Computed values

Q: What does HSEsol give for orthorhombic Ga2LiNaTe4 (Amm2, #38)?
A: The magnetization M is 0.00 Bohr magnetons per atom.

Q: What does DFT (r2SCAN) give for orthorhombic AgO3Ru (Pnma, #62)?
A: The magnetization M is 0.00 Bohr magnetons per atom.